* rhombohedral HfTa3N4 (space group R-3m, rhombohedral): revPBE DOS within ~0.2 eV of EF 0.358 states/eV per atom
* Co2NiIn (space group I4/mmm), +2.4% biaxial strain in the (001) plane, other dimensions held: r²SCAN DOS within ~0.2 eV of EF 0.727 states/eV per atom, mean Fermi speed 3.723 10⁵ m/s, spin polarization near the Fermi level -54.29 %, largest local magnetic moment (spin contribution) 1.892 μB
* B2 AgZn: rSCAN DOS within ~0.2 eV of EF 0.231 states/eV per atom, mean Fermi speed 14.74 10⁵ m/s
* monoclinic NiAgCu2 (space group P2, monoclinic): GGA-PBEsol DOS within ~0.2 eV of EF 0.521 states/eV per atom
* tetragonal Sn3CGe2 (space group I-4m2, tetragonal), under uniaxial strain of +3% in the [110] direction: GGA-PBEsol DOS within ~0.2 eV of EF 0.171 states/eV per atom, E(ε) − E(0) 4.552 meV atom⁻¹, uniaxial stress (tension positive) 2.154 GPa
* trigonal RuNi2Si6 (space group P-3m1, trigonal): GGA-PBE DOS within ~0.2 eV of EF 0.263 states/eV per atom
* cubic FeIr3 (space group Pm-3m, cubic): optB88-vdW (remark: not the ground state) DOS within ~0.2 eV of EF 1.244 states/eV per atom, mean Fermi speed 3.216 10⁵ m/s, spin polarization near the Fermi level 32.06 %, largest local magnetic moment (spin contribution) 2.735 μB
* tetragonal ordered CdS0.5Se0.5 (space group P4/mmm, tetragonal): GGA-PBE (remark: doubtful) DOS within ~0.2 eV of EF 0.078 states/eV per atom
* hexagonal Hf3Co3Ge2Si (space group P-6, hexagonal), using the Ti3Co3Ge2Si cell parameters: GGA-PBEsol DOS within ~0.2 eV of EF 0.594 states/eV per atom
* NiAs-type SnCu (space group P63/mmc): PW91 DOS within ~0.2 eV of EF 0.332 states/eV per atom, mean Fermi speed 11.04 10⁵ m/s
* monoclinic TaNbCN (space group Pm, monoclinic), under uniaxial strain of +1.5% in the [100] direction: r²SCAN DOS within ~0.2 eV of EF 0.505 states/eV per atom, E(ε) − E(0) 1.047 meV atom⁻¹, uniaxial stress (tension positive) 1.834 GPa
* orthorhombic HfWSbP (space group Imm2, orthorhombic): r²SCAN (remark: doubtful) DOS within ~0.2 eV of EF 0.145 states/eV per atom
* NaCl-type indium monophosphide: PBEsol+SOC DOS within ~0.2 eV of EF 0.548 states/eV per atom, mean Fermi speed 7.202 10⁵ m/s
* trigonal TaMoSSe3 (space group P3m1, trigonal), +1% equibiaxial strain in (0001), other strain components zero: GGA-PBE DOS within ~0.2 eV of EF 0.440 states/eV per atom
* tetragonal Sn2Ge2SeS (space group P4mm, tetragonal): GGA-PBE (remark: doubtful) DOS within ~0.2 eV of EF 0.289 states/eV per atom
* trigonal CoPt2Al (space group P3m1, trigonal), under an applied pressure of 10 GPa: optB86b-vdW DOS within ~0.2 eV of EF 0.967 states/eV per atom, mean Fermi speed 3.124 10⁵ m/s, spin polarization near the Fermi level -41.01 %, largest local magnetic moment (spin contribution) 1.060 μB
* orthorhombic TiV2WN4 (space group Pmm2, orthorhombic): WC DOS within ~0.2 eV of EF 0.151 states/eV per atom
* hexagonal SnWSe4 (space group P-6m2, hexagonal), using the SnWS4 cell parameters: rev-vdW-DF2 DOS within ~0.2 eV of EF 0.370 states/eV per atom
* B2 RuV: DFT-LDA DOS within ~0.2 eV of EF 1.508 states/eV per atom, mean Fermi speed 3.161 10⁵ m/s, Hill shear modulus 84.02 GPa, Young's modulus (Voigt–Reuss–Hill average) 229.8 GPa, elastic constant C11 363.8 GPa, elastic constant C12 250.6 GPa
* Mo2Ir2NiSi4 (space group P3m1), on the lattice of Mo2Co2NiSi4: MS2 DOS within ~0.2 eV of EF 0.426 states/eV per atom
* TiPS4, sheet, on the lattice of CrPS4: DFT-LDA DOS within ~0.2 eV of EF 0.404 states/eV per atom, spin polarization near the Fermi level -0.21 %, largest local magnetic moment (spin contribution) 0.418 μB
* trigonal ordered NbS1.5Se0.5 (space group P3m1, trigonal), under biaxial strain of +1% in the (0001) plane: PBE+D3(BJ) DOS within ~0.2 eV of EF 0.900 states/eV per atom, E(ε) − E(0) 2.409 meV atom⁻¹, average in-plane stress (σxx + σyy)/2 (tensile > 0) 2.152 GPa
* TaO2 (space group Fm-3m), at 6 GPa: PW91 DOS within ~0.2 eV of EF 1.355 states/eV per atom, mean Fermi speed 1.896 10⁵ m/s
* WReS4 (space group P-6m2), at 4.5 GPa: PW91 DOS within ~0.2 eV of EF 0.535 states/eV per atom, largest local magnetic moment (spin contribution) 0.000 μB